First-principles data

DFT-PBEsol run on Mg2IrSi2 (P4/mbm, no. 127) finished: E_f = -0.49 eV atom⁻¹